CaLa2Se4 in I-42d | r2SCAN+rVV10 | computed band gap: 2.2 eV
BiGaB₂O₆ in C2, monoclinic | HSE06 | computed band gap: 5.6 eV
L12 InZr₃ | r2SCAN | computed band gap: 0.0 eV
Sc₂AsSe in P6₃/mmc, hexagonal | PBEsol | computed band gap: 0.0 eV